Simulation summary

formula; symmetry; case; method; remark; surface energy γ [J/m²]
TlInTeO6(101) surface; P-421m; -; r2SCAN+rVV10; -; 1.33
Sc2TeS2(103) surface; Immm; -; r2SCAN; -; 0.50
silver monoxide (AgO); P21/c; (11-1) surface; r2SCAN; -; 0.87
Sc3CoGa2(103) surface; P4/mmm; -; r2SCAN; -; 1.47
WOTe7Cl5(210) surface; Pcca; -; r2SCAN+rVV10; -; 0.22
BiGeSe2I(10-1) surface; C2/m; -; r2SCAN+D4; -; 0.26
Zr6Al2N; Fm-3m; (111) surface; r2SCAN; -; 1.71
Al15WO24; R32; (10-14) surface; r2SCAN; -; 2.02
RuIr3Te8(0001) surface; P-3m1; -; r2SCAN; -; 0.21
Ni4CuGa3(321) surface; Im-3m; no spin; r2SCAN; -; 1.66
Ca2TaN3(010) surface; C2/c; -; r2SCAN; -; 0.95
Zn7Ge(SH)8Cl8(10-1) surface; P1; -; r2SCAN; perhaps lowered by a distortion; 0.25